DFT results

## Li(110) on a N-ended Ti3AlN(001) substrate
r²SCAN+rVV10 results
work of separation: 1.75 J/m²
work of adhesion (at most twice the metal's surface energy): 1.10 J/m²
contact angle: 0 degrees
spacing: 2.05 Å